Formula  Symmetry  Case  Functional  Electronic density of states near the Fermi level (within about 0.4 eV) [states/eV per atom]
LaB$_6$  Pm-3m  neutral point defect O$_\text{i}$, 28-atom cell  SCAN  0.134
AlTaCSi  R3m  neutral point defect V$_\text{Si}$, 28-atom cell  PBEsol  0.307
YCd$_4$SbS$_3$O  Pmmm  -  PBEsol  0.161
Mo$_2$CuNiAl$_8$  P4/mmm  point defect Sn$_\text{Al}$, 1 in 16  LDA  0.195
rock-salt YSe  Fm-3m  -  revPBE  0.512
PdTa$_2$S$_4$Se$_2$  -  point defect As$_\text{Se}$ (10-fold site) in a sheet, 25% As  PBEsol  0.241
Be$_{12}$Ti  C2/m  -  r²SCAN+rVV10  0.197
Ga$_6$N$_5$P  P3m1  -  LAK  0.031
BaLaCuBO$_5$  P4bm  -  PBEsol  0.096
Hf$_3$Nb$_5$C$_7$N  Amm2  -  r2SCAN  0.290
TaSi  Fm-3m  -  PBE  0.609
Ti  P6/mmm  -  r2SCAN  0.955